r2SCAN ΔSCF on r2SCAN+rVV10 geometries gives a surface Zn atom (bonded to 3 O, and to F of the adsorbate; 1.4 Å below the adsorbate-free surface's top heavy atom) beside reacted ClF3 (split into ClF2 (on O and Zn) and F (on Zn)) on hydroxyl-covered wurtzite-type ZnO(0001) bearing 5.6 bridge-bonded OH groups per square nanometer (coverage 0.92 per nm²) (remark: its lab check passed, but had no case like this; the slab has an unscreened polarization field; the slab's own field lowers the top's lines by roughly 0.2 eV against the substrate's; its calibration, in a metal, may not carry over; other products may be lower) a BE(Zn 2p3/2) relative to E$_{vac}$ of the surface prior to adsorption (single-line experimental calibration) of 1024.45 eV.